Simulation summary

Task: estimate the GGA-PBEsol result for In4Sc4Cd4O15N [R3m].
Answer: lattice constant a 6.943 Å and lattice constant c 27.60 Å

Q: What does GGA-PBEsol give for Y substituting for Lu in LuH2 [I4/mmm] (under -2% of biaxial strain in the (001) plane, 1 in 8)?
A: The lattice constant a is 3.439 Å, the lattice constant c is 5.096 Å, the mean distance from the doped site to its 8 nearest neighbours is 2.182 Å and the change in volume per atom is 0.950 %.